Within PET-OMat-S (machine-learned potential), Cu3Co3Sb2 in No. 99 is found to have a formation energy of 0.12 eV/atom.
Pb2SSe in No. 123 was studied in rSCAN, where its formation energy equals -0.68 eV/atom.